The recoil ejection of WF from the surface of tungsten (110) (clean starting surface, added fluorine coverage 3.5 nm⁻²) (kick along the outward normal to the group WF as a whole with ligands that it shared with its neighbours, which has 10 W-W and 1 F-W bonds to the surface and whose W lies 1.57 Å below the highest atom, 0.85 nm² cell at 0 K, one trajectory after a recoil of 11.69 eV) was studied in r2SCAN molecular dynamics, where its potential energy change at 177.03 fs equals 10.04 eV and its potential energy change at 239.14 fs equals 10.19 eV.

One impact of a neutral 25 eV Ar atom on β-Si<sub>3</sub>N<sub>4</sub>(0001) with a density of 6.0 nm⁻² F and 6.0 nm⁻² NH (incident along the normal, aimed at a point 0.1 Å from the highest Si atom, on a line that passes 0.93 Å from F 1.1 Å above the top and 0.10 Å from Si 0.1 Å below the top, slab at 0 K, depths below the host's highest atom, negative above it) was studied in r2SCAN molecular dynamics (remark: one trajectory, not a mean), where its potential energy change at 174.8 fs equals 8.49 eV and its potential energy change at 255.8 fs equals 4.70 eV.